{"compound": "SnCu₃(100) surface", "space_group": "Pmmn, No. 59", "system": "8.7 Å thick layer", "method": "DFT-PBE", "density of states within about 0.2 eV of the Fermi level [states/eV per atom]": 0.313}
{"compound": "GaPt", "system": "(001) film, approximately 8 Å thick, with In on the outermost Pt sites", "method": "DFT (r2SCAN)", "remark": "doubtful", "density of states within about 0.2 eV of the Fermi level [states/eV per atom]": 0.346}